Compound & Symmetry & Case & Theory & Result \\
\hline
O48 Po1 Te15 & R$\bar{3}$ & - & r2SCANh & calculated energy gap 2.56 eV \\
Ga2 Ge2 N2 Na1 Th2 & R$\bar{3}$m & - & r2SCAN+rVV10 & bulk modulus K 61 GPa \\
HfTi2O6 & C2/m & (10-1) surface & r2SCAN+rVV10 & IP 7.25 eV \\
Mg15 O20 Ti1 V4 & P2$_1$/m & - & r2SCAN+U & ΔE$_f$ -2.83 eV atom⁻¹ \\
Sc4Zr15N20 & R-3m & - & r²SCAN & ΔE$_f$ -1.92 eV atom⁻¹ \\
In5 Pt3 & C2/m & vacancy: Pt1 & r2SCAN, with the LDA for the positron & perfect-crystal positron annihilation lifetime 205 ps \\
Ga1 Nb4 S9 & P3m1 & - & r2SCAN+rVV10 & calculated energy gap 0.00 eV \\
As6 Ca8 Cd7 Se6 & Cm & Vac$_\text{Se}^{×}$ & r²SCAN & vacancy-induced change in total magnetic moment 0.00 μ_B \\
Li2 Mo6 S2 Se6 Sr1 & P1 & - & HSE & calculated energy gap 1.93 eV \\
Ba1 O7 W2 & P$\bar{3}$ & - & r2SCAN+rVV10, with faces that a learned potential relaxed and DFT didn't & 5 nm particle formation energy from slabs optimized with a machine learning potential rather than DFT -2.538 eV atom⁻¹ \\
Ba1 Ca3 O16 Te4 & P2 & - & r²SCAN & energy relative to the most stable decomposition products 24 meV/atom \\
(105)-oriented Ni2 Pt3 surface & I4/mmm & - & r²SCAN & adsorption energy E$_{ads}$ of H at the r2SCAN level -0.51 eV; adsorption energy E$_{ads}$ of S at the r2SCAN level -1.71 eV; r2SCAN-calculated ΔΔE_ads(H − S) 1.20 eV \\
In4SnSe2S6 & R3m & - & r2SCAN+rVV10 & shear elastic modulus 21 GPa; Young's modulus 56 GPa \\
C4 Hf4 N1 Zr1 & C2/m & - & r²SCAN & ΔE$_f$ -1.28 eV atom⁻¹ \\
AlHfTe & P4/nmm & - & r²SCAN & magnetic moment per atom 0.00 μ_B/atom \\
cesium trivanadate (CsV$_3$O$_8$) & P2$_1$/m & - & r2SCAN+rVV10 & area-weighted mean surface energy from the Wulff construction 0.42 J/m^2; surface area fraction of the dominant form on the equilibrium crystal shape 32 %; Wulff shape flatness 1.66; elongation of the Wulff polyhedron 1.01; sphericity (Wulff construction) 0.89; formation energy at a particle size of 5 nm -2.527 eV atom⁻¹ \\